Calculated properties

## La6ZnSn2 (P-62m)
r²SCAN results
volume scaling exponent of the magnetic moment: 1.68
inverse volume compressibility: 44.7 GPa